DFT results

- amorphous In-Ga-O with In:Ga = 1:1, O atom (bonded to 2 In and 1 Ga; 3.29 Å from the defect) at an O vacancy holding two H (charge +2; as one H on metal and a hydroxyl; the missing O was bonded to 2 In and 1 Ga; nearest metals Ga at 1.9 Å, In at 2.3 Å, In at 2.3 Å, Ga at 3.6 Å and In at 3.7 Å): HSE06 on r2SCAN geometries (remark: such values missed their lab check; a learned potential made the glass) C_Q(¹⁷O) 4.07 MHz